crystal; space group; case; method; remark; result
AgTaSe₃; Cmcm; -; DFT-PBEsol; -; density of states within about 0.4 eV of the Fermi level 0.141 states/eV per atom
Pt₂S₂SeTe; P2/m; neutral Pt antisite on the Te site, 24-atom cell; rVV10; -; density of states within about 0.4 eV of the Fermi level 0.218 states/eV per atom
Zr6N5; C2/m; O substituting for N (site 1 of 3), 1 in 15; HSE12s; -; density of states within about 0.4 eV of the Fermi level 0.333 states/eV per atom
CaFe4Al8; I4/mmm; neutral Al vacancy (10-fold site), 26-atom cell; DFT-PBEsol; doubtful: it relaxed to a cell whose proportions differ from the given one's by over 8%; "density of states within about 0.4 eV of the Fermi level 0.662 states/eV per atom; spin polarisation near the Fermi level -24.49 %; net spin moment of the cell 10.78 μB; largest spin moment on one atom 1.474 μB"